1. Mg$_{16}$Sn$_{8}$Ge$_{8}$BiP$_{31}$ in P1: r2SCANh calculated band gap with spin-orbit coupling 2.00 eV, density 3.38 g/cm³, energy above competing phases 23 meV/atom
2. Mg-Hg compound Mg$_{2}$Hg in Pnma, hydrogen interstitial: r2SCAN binding energy of one added H atom -0.56 eV, volume that one added H atom takes up 7.6 Å³, change of the cell's net moment with one H atom added 0.00 μB
3. AgCdGaTe3 in Cc, neutral Ga vacancy: r2SCAN+rVV10 change of the net moment by a vacancy 1.22 μB
4. Mg2Cd3In6 in P-1: r2SCAN density 6.82 g/cm³, energy above competing phases 39 meV/atom, cohesive energy 1.93 eV/atom, states at Fermi level 0.40 per eV per atom
5. YInSe$_{3}$ (yttrium indium selenide) in R3m: r2SCAN+rVV10 exfoliation energy 24.4 meV/Å², exfoliation energy without the dispersion term 10.89 meV/Å²
6. Ni4TiGeO8 in Cm: r2SCAN+U formation energy -1.8 eV/atom
7. Sn$_{2}$In$_{2}$CuAgS$_{8}$ in Imm2: r2SCAN formation energy -0.6 eV/atom
8. In$_{2}$Se$_{2}$S in I4$_{1}$md, hydrogen interstitial: r2SCAN+rVV10 binding energy of one added H atom -0.99 eV, volume that one added H atom takes up -6.5 Å³, change of the cell's net moment with one H atom added 1 μB
9. Tl$_{2}$Hg$_{3}$Te$_{4}$ (thallium mercury telluride) in C2/c: r2SCAN+rVV10 formation energy -0.2 eV/atom
10. K$_{2}$MnS$_{2}$ (potassium manganese sulfide) in Ibam: HSE06 calculated band gap 3.6 eV
11. ZnBe2Se3 in Cc: r2SCAN+rVV10 formation energy -0.9 eV/atom
12. Li-Cu-Zn compound LiCu$_{6}$Zn$_{3}$ in P2$_{1}$/m, (101) surface plane: BEEF-vdW, on RPBE's structures (remark: relaxed again to a volume 9% larger than its try's) adsorption energy of S by BEEF-vdW -1.68 eV
13. Hf$_{3}$Sb (hafnium antimonide) in I$\bar{4}$: r2SCAN+rVV10 formation energy -0.5 eV/atom
14. Mg$_{3}$Cd$_{2}$Te$_{5}$ (magnesium cadmium telluride) in R3m: r2SCAN+rVV10 formation energy -0.8 eV/atom
15. NaAlO2 in Pna21: r2SCAN net magnetic moment 0.0 μB/atom
16. CsCu$_{2}$TaSe$_{4}$ (cesium copper tantalum selenide) in Ama2, start: HSE06: G0W0@HSE06 least direct gap by G0W0 from HSE06 3.04 eV, excess of the least direct gap over the band gap by G0W0 from HSE06 0.03 eV
17. Ni$_{2}$As (nickel arsenide) in Cmc2$_{1}$: r2SCAN bulk modulus 168 GPa
18. CdAlSbS in R3m, (11-20) surface: the study of adsorption in HSE06 (starting from r2SCAN's structures) adsorption energy of H by HSE06 0.52 eV
19. PbCu$_{3}$S$_{4}$ (lead copper sulfide) in P3m1: r2SCAN bulk modulus 63 GPa
20. Tm-Ag-Pb compound TmAgPb in P$\bar{6}$2m, (11$\bar{2}$2) surface plane: r2SCAN surface energy 1.1 J/m2
21. (11$\bar{2}$1)-oriented Ru$_{3}$Zr$_{3}$Ge$_{2}$B surface in P$\bar{6}$2m: r2SCAN (remark: on the RuB side of (11−21), O next to Zr, H to Ru and Zr) barrier to splitting adsorbed H2O in r2SCAN 0.32 eV, energy of H2O's fragments side by side in r2SCAN -2.37 eV, transition-state energy for splitting H2O in r2SCAN -0.673 eV
22. ZnIn2GeN4 in Pc: r2SCAN+rVV10 volume 13 Å³/atom
23. β-diarsenic tritelluride in R$\bar{3}$m: G0W0@r2SCAN (with r2SCAN's spin-orbit coupling added) calculated least direct gap by G0W0 with spin-orbit coupling 0.32 eV, calculated excess of the least direct gap over the band gap by G0W0 with spin-orbit coupling 0.03 eV
24. Li2PdSn in Fm-3m: r2SCAN+rVV10 bulk modulus 67 GPa